When a stack of MoSe2, MoSe2 and WSe2 (bottom to top) in AbA BaB CbC stacking (sites lettered from the bottom, anions in capitals, strained to a common lattice) is calculated with r²SCAN+rVV10 (remark: not checked against measurements), the proportion of the conduction-band-edge state localised in layer 2 from the bottom is 52 % and the proportion of the conduction-band-edge state localised in layer 3 from the bottom is 8 %. We ran B2GP-PLYP-D3(BJ)//ωB97X-D3(BJ) on the gas-phase dissociation P(SiH3)3 → P(SiH3)2 + SiH3 (remark: not checked against measurements) and found that its bond strength (BDE, 0 K) is 3.13 eV. When a Ga atom (bonded to 4 O and 1 H; to 5 O without the defect; 1.77 Å from the defect) at an O vacancy holding one H (charge +1; as H on metal; the missing O was bonded to 3 Ga; nearest metals Ga at 1.7 Å, Ga at 1.9 Å, Ga at 2.5 Å, Ga at 3.1 Å and Ga at 3.5 Å) in a-Ga₂O₃ is calculated with LAK on r²SCAN geometries (remark: such values missed their lab check; a learned potential made the glass), the ⁷¹Ga quadrupolar coupling constant C_Q is -32.2 MHz. When a freestanding nanosheet of polar Pmn2_1-phase HfO₂ with (011) faces and 5 cation layers (indexed on a 3.4 × 5.1 × 3.8 Å cell, with 4 H2O taken up on each face per 43 Å² cell, faces named by its polarization as cut) is calculated with r²SCAN+rVV10 (remark: not checked against measurements; the film left that phase as it relaxed, and what it became depends on the search; some molecules are loosely bound and turn easily; sensitive to the arrangement of H), the vacuum level (VL) offset of the +P face with respect to the −P face is 0.90 eV. We ran RPBE//rev-vdW-DF2 on the formation of Al(N(CH₃)₂)Cl* and N(CH₃)₂* from Al(N(CH₃)₂)2Cl* on the RuAl(100) slab terminated by Al atoms (remark: this method puts whole depositions too far uphill) and found that its reaction energy for separately adsorbed reactants and products is 0.59 eV. When an interstitial oxygen impurity just beneath the (111) face of rhodium (1.8 O atoms/nm², most stable site 2.15 to 4.3 Å deep) is calculated with BEEF-vdW on rescaled rev-vdW-DF2 geometries (remark: the same calculation in rev-vdW-DF2 missed its lab check on pure metals), the absorption energy (O referenced to gas-phase H₂O − H₂, negative = exothermic) is 3.53 eV and the ΔE relative to on-surface O is 3.17 eV. When an In atom (bonded to 4 O and 1 H; to 5 O without the defect; 1.98 Å from the defect) at an O vacancy holding one H (charge +1; as H on metal; the missing O was bonded to 1 In and 4 Zn; nearest metals Zn at 1.8 Å, Zn at 2.2 Å, In at 2.2 Å, Zn at 2.6 Å and Zn at 2.7 Å) in amorphous In-Zn oxide (In:Zn = 1:5) is calculated with r2SCAN (remark: not checked against measurements; a learned potential made the glass; without the cell's charged background, about 0.2 eV higher per unit of positive charge; with the core hole its sign may differ), the In 1s BE shift (initial state only) vs. mean In BE of the defect-free film is 0.33 eV and the In 1s binding energy shift in the initial-state approximation, relative to the same atom without the defect is -0.05 eV. We ran r2SCAN on P substituting for Al at the coincidence interface of RuAl(110) with Ti-terminated TiN(111) (substituting for Al 1.5 Å from the interface plane, one solute atom per 1.64 nm², matched at 13:21 surface cells, rotated by 11.3°, TiN strained by 1.7% and -1.2%) (remark: not checked against measurements; an idealized interface, with no sites tried inside the TiN) and found that its ΔE_seg from a substitutional site in bulk RuAl (negative = attractive) is -0.71 eV.